We ran r2SCAN+rVV10 on the reaction O-H* + Ru(tmm)(CO)3 → O-Ru(CO)3(tmm·H)* (Ru(tmm)(CO)3 = tricarbonyl(trimethylenemethane)ruthenium) at a full inhibitor layer of 3-hexyne (bound by hexyne + H* → C6H11*; 2.7 per nm²), less one molecule per cell, on OH-terminated a-WO₃ (4.1 OH/nm²) as a model for tungsten native oxide (1.46 nm² periodic slab model) (remark: one patch of a glass that a learned potential made) and found that its Bader atomic charge of the O atom taking part in the reaction, at the transition state is -0.97 e, its Bader atomic charge of the H atom taking part in the reaction, at the transition state is 0.34 e, its Bader atomic charge of the Ru atom taking part in the reaction, at the transition state is 0.94 e and its Bader atomic charge of the C atom taking part in the reaction, at the transition state is -0.26 e.
When the reaction RuCpEt(CO)2 → Ru(C5H5)(CO)2* + Et* (RuCpEt(CO)2 = dicarbonyl(cyclopentadienyl)(ethyl)ruthenium) at a full inhibitor layer of acetylacetone (enol) (bound by Hacac → C5H7O2* + ½ H2; 3.4 per nm²), less one molecule per cell, on clean (100)-oriented TiN surface (1.78 nm² periodic slab model) is calculated with r2SCAN+rVV10 (remark: its electronic state is in doubt), the reacting Ru-C distance at the transition state is 2.77 Å, the reacting Ru-Ti distance at the transition state is 4.22 Å and the reacting C-Ti distance at the transition state is 2.50 Å.